First-principles data

Within DFT (PBE), VMnCS (space group P3m1, no. 156) (+1.2% isotropic strain within the (0001) plane) is found to have a density of states within about 0.2 eV of the Fermi level of 0.663 states/eV per atom, a spin polarisation near the Fermi level of -8.92 % and a largest spin moment on one atom of 2.229 μB.
CGeSi₁₀ (space group Cm, no. 8) was studied in DFT (PBEsol), where its density of states within about 0.4 eV of the Fermi level equals 0.089 states/eV per atom.
HfLi₈O₆ (space group R-3, no. 148) was studied in DFT (PBE) (remark: doubtful: it includes the strain energy of another functional's geometry), where its formation energy equals -2.19 eV per atom.
MoW₂Si₄Ge₂ (space group C2, no. 5) (-2.4% isotropic strain within the (001) plane) was studied in PET-OMAD-S (machine-learned potential), where its energy relative to the unstrained cell equals 19.56 meV/atom and its mean in-plane stress, positive in tension equals -10.07 GPa.